With r²SCAN, we obtain for interstitial Br ($\mathrm{Br_{i}}$) in ruthenium aluminide (Pm$\bar{3}$m) (most stable site, Br next to 2 Al and 4 Ru, host Al displaced off the lattice sites) a partial charge on bromine from Bader analysis of -0.80 e and a Br Bader volume of 15.5 Å³.
With r²SCAN, we obtain for one Br atom captured by the Rh monovacancy in rhodium silicide (Pnma) (Br next to 6 Si and 1 Rh) a partial charge on bromine from Bader analysis of -0.67 e and a Br Bader volume of 19.1 Å³.
With r2SCAN on r2SCAN+rVV10 geometries, we obtain for a Br atom (bonded to 3 Ir of the surface; Br-surface Ir 2.54 to 2.80 Å) of reacted SiBr4 (split into Br2Si (on Ir and O) and 2 × Br (on Ir)) on Ir(111)-(2×2) with 0.25 ML of O in fcc sites (coverage 0.98 per nm²) (remark: other products may be lower) a ground-state q$_{Bader}$(Br) of -0.19 e, a Bader charge of Br with the core hole (hole charge included) of 0.12 e and a number of electrons gained by the adsorbate on core-hole formation from Bader analysis, which overestimates the charge transfer of 0.75.
With r²SCAN, we obtain for one Br atom captured by the Pt monovacancy in platinum dialuminide (Fm$\bar{3}$m) (Br next to 8 Al) a partial charge on bromine from Bader analysis of -1.09 e and a Br Bader volume of 29.6 Å³.
With r2SCAN on r2SCAN+rVV10 geometries, we obtain for a Br atom (bonded to Hf; one of 4 alike) of intact adsorbed HfBr4 on β-Si3N4(0001) with 6.0 F and 6.0 NH per nm² (coverage 0.67 per nm²) a ground-state q$_{Bader}$(Br) of -0.53 e, a Bader charge of Br with the core hole (hole charge included) of 0.14 e, a number of electrons gained by the adsorbate on core-hole formation from Bader analysis, which overestimates the charge transfer of 0.06 and an initial-state Br 3d5/2 CLS range over like atoms (max − min) of 0.23 eV.
With r2SCAN on r2SCAN+rVV10 geometries, we obtain for a Br atom (bonded to Ta; Br-Ta 2.48 Å; one of 4 alike) of intact adsorbed TaBr5 on α-cristobalite SiO2(101) with 4.9 single silanols per nm² (coverage 0.61 per nm²) a ground-state q$_{Bader}$(Br) of -0.47 e, a Bader charge of Br with the core hole (hole charge included) of 0.11 e, a number of electrons gained by the adsorbate on core-hole formation from Bader analysis, which overestimates the charge transfer of 0.08 and an initial-state Br 3d5/2 CLS range over like atoms (max − min) of 0.11 eV.
With r2SCAN on r2SCAN+rVV10 geometries, we obtain for a Br atom (bonded to Ge of the surface; one of 2 alike) of reacted Br2 (split into 2 × Br (on Ge)) on Ge(100)-p(2×2) (clean, buckled dimers) (coverage 0.78 per nm²) (remark: other products may be lower) a ground-state q$_{Bader}$(Br) of -0.46 e, a Bader charge of Br with the core hole (hole charge included) of 0.14 e, a number of electrons gained by the adsorbate on core-hole formation from Bader analysis, which overestimates the charge transfer of 0.37 and an initial-state Br 3d5/2 CLS range over like atoms (max − min) of 0.11 eV.